First-principles data

OSG network (SiCOH) of composition Si27C18O45H54 with 1.5 silicon atoms per CH3 group, reaction Si-O + H2O → Si-OH + H-O of one molecule with one Si-O bond, single typical site: bond length 1.61 Å, Si under attack with 4 O neighbors, departing O with 2 Si neighbors and a bond angle of 145°
functional: r2SCAN+rVV10
remark: this method missed its lab check on reaction energies; the glass is a bond-switching model
G(products) − G(reactants) at 25 °C with each gas at 1 bar: 0.58 eV
G(products) − G(reactants) at 400 °C with each gas at 1 bar: 1.19 eV
G(products) − G(reactants) at 900 °C with each gas at 1 bar: 1.95 eV

initially bare amorphous InGaZnO4 surface at an adsorbed HCl coverage of 12.0 nm⁻², reaction HCl(g) → HCl(surface, split or whole), periodic surface cell, 1.16 nm² in area
functional: r2SCAN+rVV10
remark: not checked against measurements; a rebuilt layer, which a real surface needn't reach; one patch of a glass that a learned potential made
mean energy change of the reaction on going from zero to this coverage: -1.51 eV
coverage-averaged reaction energy, 7.7 nm⁻² → this coverage: -1.07 eV

isolated neutral F–Ir diatomic system, lowest electronic state found, relative to the separated-atom limit
functional: scalar-relativistic LDA
remark: not checked against measurements; lacks spin-orbit coupling, which matters here
pair potential V(r) at r = 0.8 Å: 172.3 eV
pair potential V(r) at r = 0.9 Å: 100.3 eV
pair potential V(r) at r = 1 Å: 57.75 eV
pair potential V(r) at r = 1.1 Å: 31.53 eV
pair potential V(r) at r = 1.2 Å: 15.34 eV
pair potential V(r) at r = 1.3 Å: 5.587 eV

orthorhombic zirconium monosilicide (Cmcm), interstitial zirconium
functional: DFT-r2SCAN
remark: not checked against measurements; its lowest form is Zr on Si's site plus Si interstitial
effective formation energy at 300 °C and exact stoichiometry: 8.18 eV
association energy (Zr on Si's site and Si interstitial, positive means attraction): 1.69 eV